First-principles data

According to PBE+D3, trigonal Al3B5Sb8 (space group P3m1) has a density of states within about 0.4 eV of the Fermi energy of 0.366 states/eV per atom. At the DFT-LDA level, tetragonal MgCuO2 (space group P4mm) (remark: doubtful) shows a density of states within about 0.4 eV of the Fermi energy of 0.230 states/eV per atom. At the SCAN level, cubic MgTi2O4 (space group Fd-3m) (-0.8% biaxial strain parallel to (001)) shows a density of states within about 0.4 eV of the Fermi energy of 0.577 states/eV per atom. According to DFT (PBEsol), hexagonal Lu2CoIn3 (space group P6_3/mmc) (+2.4% strain along [0001], no Poisson relaxation) has a density of states within about 0.4 eV of the Fermi energy of 0.704 states/eV per atom, a spin polarization near E_F of 0.94 %, a highest spin magnetic moment among all atomic sites of 0.299 μB, an E_strained − E_unstrained of 6.102 meV per atom and a σ (uniaxial, tension positive) of 3.949 GPa. At the DFT (PBEsol) level, Hf2ZrNbO8 (space group Pmm2) (+0.8% biaxial strain in the (001) plane) (remark: doubtful) shows a density of states within about 0.4 eV of the Fermi energy of 0.304 states/eV per atom. According to optB88-vdW, Nb3AlC2 (space group P63/mmc) has a density of states within about 0.4 eV of the Fermi energy of 0.295 states/eV per atom. At the r2SCAN meta-GGA level, triclinic HfTi5N6 (space group P-1) shows a density of states within about 0.4 eV of the Fermi energy of 0.390 states/eV per atom. According to BLYP, monoclinic Ti5HfCN5 (space group Cm) (-1% strain applied along the [100] axis) has a density of states within about 0.4 eV of the Fermi energy of 0.372 states/eV per atom. At the AM05 level, trigonal AlTaC2 (space group P3m1) shows a density of states within about 0.4 eV of the Fermi energy of 0.109 states/eV per atom. According to PBE+D3(BJ), GaB3N2P2 (space group Cm) (+1% biaxial strain in the (001) plane) has a density of states within about 0.4 eV of the Fermi energy of 0.095 states/eV per atom, an E_strained − E_unstrained of 2.147 meV per atom and an average in-plane stress (tensile positive) of 3.089 GPa. According to DFT (PBE), hexagonal ordered Ta0.5Nb0.5C (space group P-6m2) has a density of states within about 0.4 eV of the Fermi energy of 0.726 states/eV per atom. At the SCAN level, hollandite-type KRu4O8 shows a density of states within about 0.4 eV of the Fermi energy of 0.573 states/eV per atom.